DFT results

compound	symmetry	functional	calculated least direct gap [eV]	density [g/cm³]
HfWO5	P-1, triclinic	HSE06+D3	5.11	8.28